amorphous InGaZnO4 with 6.9 OH per nm², band of the torsion of OH bonded to Ga (one mode per cell) at the reacting site after the step O-H* + O-AlMe2* → (O)2AlMe* + CH4 (earlier: AlMe3 monomer binds at O-H and loses Me as CH4), 1.2 nm² cell; GGA-PBEsol (remark: not checked against measurements; one small patch, and a learned potential made the glass; another conformer than in r2SCAN+rVV10; the product may have lower forms; rough, from few k-points); IR intensity per cell summed over both in-plane directions 59 km/mol